First-principles data

We ran DFT (r2SCAN) on near-interfacial V_O defect with one F atom added, a-HfO2 on a-InGa3Zn2O8 (2.0 Å into the a-HfO2 from interface 1) (remark: one site in one model; includes a wider rearrangement of the stack; a lower structure may be missing; not checked against measurements) and found that its binding energy (positive if bound) relative to interstitial F 4.0 Å into the amorphous HfO2 (Fermi level at the VBM of amorphous InGa3Zn2O8) is -0.61 eV, its binding energy (positive if bound) relative to interstitial F 4.0 Å into the amorphous HfO2 (Fermi level at mid-gap of amorphous InGa3Zn2O8) is 0.46 eV and its binding energy (positive if bound) relative to interstitial F 4.0 Å into the amorphous HfO2 (Fermi level at the CBM of amorphous InGa3Zn2O8) is 0.46 eV.